Simulation summary

* borophosphosilicate glass with three B and two P to 14 Si (modelled as Si28B6P4O75), reaction Si-O + HBr → Si-Br + H-O of one molecule with one Si-O bond, mean over 3 typical bonds: r2SCAN+rVV10 (remark: this method missed its lab check on reaction energies; the glass is a bond-switching model; at some sites the attacked bond doesn't fully break) reaction energy ΔE referenced to the isolated molecule and the bare glass, negative if favorable 1.11 eV
* the reaction CH3CH2OH* → CH3CH2O* + H* on Ru(0001) precovered with 0.6 cymene per nm², 1.59 nm² cell, cymene: p-cymene: optB88-vdW//rev-vdW-DF2 (remark: not checked against measurements) reaction energy at infinite separation of the adsorbed species -0.65 eV